First-principles data

compound  theory  remark  log10 k$_{fwd}$ (s⁻¹) at 200 °C  log10 k$_{fwd}$ (s⁻¹) at 300 °C  log10 k$_{fwd}$ (s⁻¹) at 400 °C  log₁₀(k_−1/s⁻¹), reverse step, per site with θ = 1 for each reacting adsorbate, T = 300 °C
CH$_3$C(CH)OH* dissociation to CH$_2$C(CH)OH* + H* at the (10-15) surface of ruthenium  harmonic transition-state theory on optB88-vdW//rev-vdW-DF2  the same calculation in rev-vdW-DF2 missed its lab check on barriers  7.0  8.0  8.7  5.0